Computed values

Calculations on Sn-doped polar orthorhombic HfO2 (Pca2₁) with Sn on 6.25% of cation sites ((001) film at 0% biaxial strain, one quasi-random Hf30Sn2O64 cell, single domain, axis 1 the long one and 3 along the polarization as counted from fluorite) with r²SCAN+rVV10 yield a clamped-ion piezoelectric coefficient e33 of 0.60 C/m², a piezoelectric tensor component e33, internal-displacement contribution of -2.21 C/m² and a clamped-ion elastic constant C33 of 453 GPa. Calculations on polar orthorhombic (Pca21) HfO2 with Y on 12.5% of the cation sites and W on 6.25% of the cation sites (stress-free, one quasi-random Hf26Y4W2O64 cell, single domain, axis 1 the long one and 3 along the polarization as counted from fluorite) with r²SCAN+rVV10 yield a clamped-ion piezoelectric coefficient e33 of 0.59 C/m², a piezoelectric tensor component e33, internal-displacement contribution of -2.25 C/m² and a clamped-ion elastic constant C33 of 443 GPa. Calculations on N,F-codoped polar orthorhombic Hf0.5Zr0.5O2 (Pca2_1) with N on 3.12% and F on 3.12% of the anion sites (stress-free, one quasi-random Hf16Zr16O60N2F2 cell, single domain, axis 1 the long one and 3 along the polarization as counted from fluorite) with r²SCAN+rVV10 yield a clamped-ion piezoelectric coefficient e33 of 0.61 C/m², a piezoelectric tensor component e33, internal-displacement contribution of -1.82 C/m² and a clamped-ion elastic constant C33 of 441 GPa. Calculations on La,F-codoped polar orthorhombic Hf0.5Zr0.5O2 (Pca2₁) with La on 12.5% of cation sites and F on 6.25% of anion sites (stress-free, one quasi-random Hf14Zr14La4O60F4 cell, single domain, axis 1 the long one and 3 along the polarization as counted from fluorite) with r²SCAN+rVV10 yield a clamped-ion piezoelectric coefficient e33 of 0.53 C/m², a piezoelectric tensor component e33, internal-displacement contribution of -1.91 C/m² and a clamped-ion elastic constant C33 of 410 GPa. Calculations on Ga-doped wurtzite Zn0.67Mg0.33O with Ga on 4.17% of cation sites and charge-compensating vacancies on 2.08% of cation sites (stress-free, one quasi-random Zn29Mg16Ga2O48 cell, single domain) with r²SCAN+rVV10 yield a clamped-ion piezoelectric coefficient e33 of -0.46 C/m², a piezoelectric tensor component e33, internal-displacement contribution of 1.98 C/m² and a clamped-ion elastic constant C33 of 291 GPa. With r²SCAN+rVV10, we obtain for Pca2₁ HfO2 with Sr on 3.12% and Ta on 6.25% of the cation sites (stress-free, one quasi-random Hf29Ta2SrO64 cell, single domain, axis 1 the long one and 3 along the polarization as counted from fluorite) a clamped-ion piezoelectric coefficient e33 of 0.62 C/m², a piezoelectric tensor component e33, internal-displacement contribution of -2.03 C/m² and a clamped-ion elastic constant C33 of 450 GPa. With r²SCAN+rVV10, we obtain for Ga,F-codoped polar orthorhombic Hf0.5Zr0.5O2 (Pca2₁) with Ga on 3.12% of cation sites and F on 1.56% of anion sites (stress-free, one quasi-random Zr16Hf15GaO63F cell, single domain, axis 1 the long one and 3 along the polarization as counted from fluorite) a clamped-ion piezoelectric coefficient e33 of 0.62 C/m², a piezoelectric tensor component e33, internal-displacement contribution of -2.18 C/m² and a clamped-ion elastic constant C33 of 439 GPa.